H2BOF3·H2O in P21/c, No. 14
functional: r²SCAN+rVV10
average Bader volume of H: 1.5 Å3
average Bader volume of B: 1.0 Å3
average Bader volume of O: 15.3 Å3
average Bader volume of F: 14.7 Å3

Pd8In2Ga in Immm, No. 71
functional: r2SCAN meta-GGA
average Bader volume of Pd: 17.1 Å3
average Bader volume of In: 14.8 Å3
average Bader volume of Ga: 11.5 Å3

ZrRhCu2 in I-4m2
functional: r2SCAN meta-GGA
average Bader volume of Zr: 12.7 Å3
average Bader volume of Rh: 18.5 Å3
average Bader volume of Cu: 13.5 Å3

KTaO3 in Pm-3m, No. 221
functional: r2SCAN meta-GGA
average Bader volume of K: 15.4 Å3
average Bader volume of Ta: 9.0 Å3
average Bader volume of O: 13.0 Å3

Ba2SrGe6 in Immm, No. 71
functional: r2SCAN meta-GGA
average Bader volume of Ba: 30.3 Å3
average Bader volume of Sr: 20.6 Å3
average Bader volume of Ge: 32.4 Å3

Ba4SbAs2 in I-42d, No. 122
functional: r²SCAN+rVV10
average Bader volume of Ba: 29.5 Å3
average Bader volume of Sb: 51.0 Å3
average Bader volume of As: 44.3 Å3

Hf3NiZn2Al3 in P-62m, No. 189
functional: r2SCAN meta-GGA
average Bader volume of Hf: 15.3 Å3
average Bader volume of Ni: 24.2 Å3
average Bader volume of Zn: 22.4 Å3
average Bader volume of Al: 10.5 Å3

Rb2Pd3P2 in C2
functional: r²SCAN+rVV10
average Bader volume of Rb: 28.6 Å3
average Bader volume of Pd: 23.0 Å3
average Bader volume of P: 24.9 Å3

AgInSnS4 in Imma, No. 74
functional: r2SCAN meta-GGA
average Bader volume of Ag: 22.7 Å3
average Bader volume of In: 15.2 Å3
average Bader volume of Sn: 15.1 Å3
average Bader volume of S: 26.4 Å3

Rb3OsO4(OH)2 in P21/m, No. 11
functional: r2SCAN meta-GGA
average Bader volume of Rb: 25.9 Å3
average Bader volume of Os: 9.9 Å3
average Bader volume of O: 16.5 Å3
average Bader volume of H: 2.4 Å3

Sr3ScAl2O8 in C2/c, No. 15
functional: r2SCAN meta-GGA
average Bader volume of Sr: 16.8 Å3
average Bader volume of Sc: 8.2 Å3
average Bader volume of Al: 3.5 Å3
average Bader volume of O: 15.9 Å3

NdGa6 in P4/nbm, No. 125
functional: r2SCAN meta-GGA
average Bader volume of Nd: 21.0 Å3
average Bader volume of Ga: 19.4 Å3

Y5PtSe4 in I4/mmm, No. 139
functional: r2SCAN meta-GGA
average Bader volume of Y: 15.9 Å3
average Bader volume of Pt: 36.1 Å3
average Bader volume of Se: 31.6 Å3

Hf2Co3Cu4 in Fmmm, No. 69
functional: r2SCAN meta-GGA
average Bader volume of Hf: 13.2 Å3
average Bader volume of Co: 12.4 Å3
average Bader volume of Cu: 13.7 Å3

Pb4Eu3BiO14 in R-3m
functional: r2SCAN meta-GGA
average Bader volume of Pb: 14.2 Å3
average Bader volume of Eu: 15.5 Å3
average Bader volume of Bi: 17.7 Å3
average Bader volume of O: 13.9 Å3

C18H36Cl4N8O6Pt in P-1
functional: r²SCAN+rVV10
average Bader volume of N: 13.6 Å3
average Bader volume of H: 6.0 Å3
average Bader volume of Pt: 13.6 Å3
average Bader volume of C: 8.5 Å3
average Bader volume of O: 14.7 Å3
average Bader volume of Cl: 29.4 Å3

La2Ag4InAl3 in P-4m2, No. 115
functional: r2SCAN meta-GGA
average Bader volume of La: 23.8 Å3
average Bader volume of Ag: 26.6 Å3
average Bader volume of In: 23.1 Å3
average Bader volume of Al: 14.6 Å3

Ti6FeZn2 in P-62m
functional: r2SCAN meta-GGA
average Bader volume of Ti: 13.1 Å3
average Bader volume of Fe: 20.6 Å3
average Bader volume of Zn: 21.7 Å3

Sr6Ga5 in Immm, No. 71
functional: r2SCAN meta-GGA
average Bader volume of Sr: 23.1 Å3
average Bader volume of Ga: 42.8 Å3

PrNiGa in Pnma, No. 62
functional: r2SCAN meta-GGA
average Bader volume of Pr: 20.9 Å3
average Bader volume of Ni: 17.5 Å3
average Bader volume of Ga: 19.4 Å3

Na3OsO5 in P3121, No. 152
functional: r2SCAN meta-GGA
average Bader volume of Na: 8.4 Å3
average Bader volume of Os: 11.3 Å3
average Bader volume of O: 16.1 Å3

Hg2OsCl8 in C2/m, No. 12
functional: r²SCAN+rVV10
average Bader volume of Hg: 23.4 Å3
average Bader volume of Os: 13.6 Å3
average Bader volume of Cl: 28.9 Å3

Ba2NiIrIn4 in Amm2, No. 38
functional: r2SCAN meta-GGA
average Bader volume of Ba: 27.9 Å3
average Bader volume of Ni: 19.2 Å3
average Bader volume of Ir: 27.4 Å3
average Bader volume of In: 26.5 Å3

La2MnPt3Si4 in P-4m2
functional: r2SCAN meta-GGA
average Bader volume of La: 20.2 Å3
average Bader volume of Mn: 13.4 Å3
average Bader volume of Pt: 24.2 Å3
average Bader volume of Si: 14.2 Å3

PdZr2Se6 in C2/m, No. 12
functional: r²SCAN+rVV10
average Bader volume of Pd: 19.4 Å3
average Bader volume of Zr: 13.2 Å3
average Bader volume of Se: 28.0 Å3

ScZr3Ru4 in R-3m, No. 166
functional: r2SCAN meta-GGA
average Bader volume of Sc: 10.0 Å3
average Bader volume of Zr: 13.0 Å3
average Bader volume of Ru: 21.9 Å3

CaCo9Si4 in I4/mcm
functional: r2SCAN meta-GGA
average Bader volume of Ca: 12.3 Å3
average Bader volume of Co: 11.9 Å3
average Bader volume of Si: 12.5 Å3

MgCo4(P2O7)4 in P1
functional: r²SCAN+U
average Bader volume of Mg: 5.7 Å3
average Bader volume of Co: 7.6 Å3
average Bader volume of P: 2.8 Å3
average Bader volume of O: 15.3 Å3

Au2P7 in C2/m, No. 12
functional: r2SCAN meta-GGA
average Bader volume of Au: 24.6 Å3
average Bader volume of P: 18.2 Å3

MgTi3 in P-6m2, No. 187
functional: r2SCAN meta-GGA
average Bader volume of Mg: 8.8 Å3
average Bader volume of Ti: 21.6 Å3

TaH in Cccm, No. 66
functional: r2SCAN meta-GGA
average Bader volume of Ta: 15.9 Å3
average Bader volume of H: 4.5 Å3

CuSnSbSe3 in P21/m
functional: r²SCAN+rVV10
average Bader volume of Cu: 13.0 Å3
average Bader volume of Sn: 23.6 Å3
average Bader volume of Sb: 22.0 Å3
average Bader volume of Se: 29.4 Å3